DFT results

formula, system, method, remark, result
wz-AlN with a cation-site B concentration of 4.17%, "(0001) film at -1% biaxial strain, one quasi-random Al46B2N48 cell, uniform polarization reversal through the layered hexagonal structure", r2SCAN+rVV10, this method missed its lab check; real films switch at far lower fields, "intrinsic coercive field from max. dE/dP along the path, forward switching 42.0 MV/cm; homogeneous-switching coercive field from the path's steepest slope, backward 42.0 MV/cm"
aqueous [Ga(C3H6NO3)(H2O)4]²⁺, "octahedral, singlet, ligand bound by 1 amine N and 1 carboxyl O, protonated at alcohol O; ligand, in any protonation state: L-serinate", B3LYP-D4/C-PCM with no outer waters, -, highest harmonic vibrational frequency 3792 1/cm